First-principles data

1. hydroxylated α-Al2O3(0001), with 15.3 bridging OH per nm², surface O atom (bonded to H and 2 Al, and to Ti of the adsorbate; donating 2 H bonds to O; 0.1 Å below the adsorbate-free surface's top heavy atom) beside the adsorbed product of the step O-H* + O-TiCl3* → (O)2TiCl2* + HCl (earlier: TiCl4 binds at O-H and loses Cl as HCl), coverage 0.73 per nm²: r2SCAN ΔSCF on r2SCAN+rVV10 geometries (remark: its lab check passed, but had no case like this; the product may have lower forms) oxygen 1s ionisation energy referred to the adsorbate-free surface's vacuum level after calibration against a single measured line 535.99 eV, binding energy offset of the oxygen 1s photoemission peak from the substrate's own peak 1.75 eV, initial-state term of ΔEB(O 1s) relative to the substrate line 1.34 eV, O 1s core-level shift from the substrate line (final-state part only) 0.41 eV
2. hydroxylated monoclinic HfO2(-111), with 2.3 terminal OH and 2.3 bridging OH per nm², O atom (in C2H7OSi; bonded to H and Si, and to Hf of the surface) of the adsorbed product of the step O-SiMe2(NMe2)* + H2O → O-SiMe2(OH)* + HNMe2 (earlier: SiMe2(NMe2)2 binds at O-H and loses NMe2 as HNMe2), coverage 0.76 per nm²: PBEsol ΔSCF on r2SCAN+rVV10 geometries (remark: its lab check passed, but had no case like this; the product may have lower forms) oxygen 1s ionisation energy referred to the adsorbate-free surface's vacuum level after calibration against a single measured line 538.19 eV, binding energy offset of the oxygen 1s photoemission peak from the substrate's own peak 2.84 eV
3. hydroxylated α-cristobalite SiO₂(101) (single silanols, 4.9 OH/nm²), O atom (in Cl2HMoOS; bonded to Mo) of the adsorbed product of the step O-MoOCl3* + H2S → O-MoOCl2(SH)* + HCl (earlier: MoOCl4 binds at O-H and loses Cl as HCl), adsorption density 0.61 nm⁻²: PBEsol ΔSCF on r2SCAN+rVV10 geometries (remark: its lab check passed, but had no case like this; the product may have lower forms) oxygen 1s ionisation energy referred to the adsorbate-free surface's vacuum level after calibration against a single measured line 537.89 eV, binding energy offset of the oxygen 1s photoemission peak from the substrate's own peak -0.05 eV
4. clean surface of InGaZnO₄ in the amorphous phase, surface O atom (bonded to Ga, and to Si of the adsorbate; 0.3 Å below the adsorbate-free surface's top heavy atom) beside reacted SiHCl3 (split into Cl2HSi (on O and Zn) and Cl (on Ga)), adsorption density 0.86 nm⁻²: PBEsol ΔSCF on r2SCAN+rVV10 geometries (remark: its lab check passed, but had no case like this; one small patch, and a learned potential made the glass; other products may be lower) oxygen 1s ionisation energy referred to the adsorbate-free surface's vacuum level after calibration against a single measured line 537.33 eV, binding energy offset of the oxygen 1s photoemission peak from the substrate's own peak 1.25 eV